Computed values

HSE06 hybrid DFT gives Au4Ag (I4/m) a density of electronic states g(E) within roughly 0.4 eV on either side of the Fermi level of 0.228 states/eV per atom.

PET-MAD-S 1.6 (machine-learned potential) predicts that the Sn$_{2}$PbS$_{3}$(11$\bar{2}$0) surface (P$\bar{3}$m1) (film 8.2 angstroms in thickness) has a surface energy per unit area of 0.14 J/m2.

DFT (PBEsol) gives ordered Ba$_{0.5}$Sr$_{0.25}$Ca$_{0.25}$O (P4/mmm) a bulk modulus K of 87 GPa.

HSE06 hybrid DFT predicts that P-site S (next to 1 Ga and 3 In) in Ga$_{2}$In$_{5}$P$_{2}$As$_{5}$ (Cm) (substituted fraction x = 1/6) has a substitution energy E$_{sub}$ of 0.25 eV.

HSE06 hybrid DFT gives the Mo$_{6}$V(0001) surface (R$\bar{3}$m) (film 18.8 angstroms in thickness) a computed energy gap of 0.00 eV.

r2SCAN meta-GGA predicts that Si$_{35}$C$_{33}$O$_{2}$ (P3) (widely separated impurity pair) has a computed width of the largest electronic gap close to E$_{F}$ of 1.946 eV.

HSE06 hybrid DFT predicts that the ordered Cd$_{0.4}$Zn$_{0.6}$S$_{0.2}$Se$_{0.8}$(100) surface (C2) (film 4.6 angstroms in thickness) has a surface energy per unit area of 0.59 J/m2.

r2SCAN meta-GGA gives a neutral vacant Al site in AlRuSr$_{2}$O$_{6}$ (Fm$\bar{3}$m) (40 atoms/cell) (remark: not the ground state; doubtful) an avg. 1NN radial relaxation around the defect (+ outward, − inward) of 0.107 Å and a largest atomic shift in the host crystal of 0.107 Å.

r2SCAN meta-GGA predicts that a neutral vacant Co site in ThCr2Si2-type Co$_{2}$SrSi$_{2}$ (25 atoms/cell) has a density of electronic states g(E) within roughly 0.4 eV on either side of the Fermi level of 0.447 states/eV per atom.

HSE06 hybrid DFT predicts that the (010) surface of LiLa2SbO6 (P21/c) (5.7 Å film) has a surface energy per unit area of 1.14 J/m2.

vdW-DF predicts that FeCr$_{2}$ (Fmmm) has a density of electronic states g(E) within roughly 0.4 eV on either side of the Fermi level of 0.925 states/eV per atom, a spin polarization near the Fermi level of 9.64 % and a maximum local spin moment of 1.907 Bohr magnetons.

EAM (force field) predicts that the Mo$_{2}$WTa(010) surface (Imm2) (film 9.0 angstroms in thickness) has a surface energy per unit area of 2.27 J/m2.

HSE06 hybrid DFT predicts that a neutral H interstitial in VCdCsCl$_{6}$ (P312) (27 atoms/cell) (remark: doubtful) has a computed width of the largest electronic gap close to E$_{F}$ of 2.161 eV.

optB88-vdW predicts that a neutral vacant Ru site (next to 1 Al and 7 Ti) in AlRu$_{6}$Ti$_{5}$ (Immm) (24 atoms/cell) has a density of electronic states g(E) within roughly 0.4 eV on either side of the Fermi level of 0.483 states/eV per atom.

r2SCAN+SOC gives a neutral La interstitial in La3IrPd2Sn3 (P-62m) (27-atom cell, from the pure elements) (remark: doubtful: it includes the strain energy of another functional's geometry) a defect formation enthalpy ΔH$_{f}$ of 5.16 eV.

r2SCAN meta-GGA gives P-site Te in Zn$_{2}$CaP$_{2}$ (P$\bar{3}$m1) (substituted fraction x = 1/12) a substitution energy E$_{sub}$ of 1.14 eV.